First-principles data

DFT (r2SCAN) gives Ba₂NiRuTe₆ (P2₁) (remark: the magnetic order is undecided) a net moment of 0.0 μB per atom. r²SCAN+DMFT at 600 K with a fixed double counting, paramagnetic gives MnFe₂Ge₂ (Pmma) a paramagnet's gap by DMFT of 0.0 eV, a largest instantaneous local moment along one axis by DMFT of 3.28 μB and a paramagnet's largest lasting local moment along one axis by DMFT of 2.99 μB. r²SCAN+rVV10 predicts that Zn4As2Se (C2) has a density of 5.68 g/cm³, an energy above competing phases of 33 meV/atom and a cohesive energy of 2.57 eV/atom. DFT (r2SCAN) gives the α-PbO2-type GeO₂ (011) surface a surface energy of 1.4 J/m². DFT (r2SCAN) gives Ba₈CuAuO₈ (Cm) (without spin polarization) a calculated band gap of 0.5 eV. DFT (r2SCAN) gives W₃Re₅C₈ (P-6m2) a volume of 10 Å³ per atom. r²SCAN+rVV10 predicts that ErYSeO6 (P312) (remark: 4f moments left out) has a net moment of 0.0 μB per atom. PBEsol+DMFT at 600 K with U = 10 eV, paramagnetic gives Fe₃O₄ (Imma) (u: 10.0, double counting: following, bands: pbesol, kelvin: 600) a paramagnet's largest lasting local moment along one axis by DMFT of 4.85 μB and a largest instantaneous local moment along one axis by DMFT of 4.86 μB. r²SCAN+rVV10 predicts that InGaGe₂Te (R3m) has a bulk modulus of 37 GPa. r²SCANh predicts that Mg2VO3 (P-3m1) has a calculated band gap of 3.1 eV. DFT (r2SCAN) predicts that Mo₃Al₄B₂ (C2/m) has a volume of 13 Å³ per atom. DFT (r2SCAN) predicts that Zr₆Ta₂NbC₂N₇ (P6₃mc) has a density of 8.89 g/cm³, an energy above competing phases of 41 meV/atom, a cohesive energy of 7.41 eV/atom and a states at Fermi level of 0.23 per eV per atom. DFT (r2SCAN) predicts that the NdRuSi₂ (010) surface (P2₁/m) has a work function of 3.8 eV. r²SCAN+rVV10 gives MgAl2Se4 (P-3m1) (gap: HSE06, wavelength: 589, thickness: 500) a calculated Kane energy of the transition across the least direct gap of 0.81 eV. DFT (r2SCAN) gives NiGe₆ (P-3m1) a volume of 20 Å³ per atom. r²SCAN+rVV10 gives the NaBi₂InSe₄ (0001) surface (R-3m) (remark: may be polar) a surface energy of 0.7 J/m².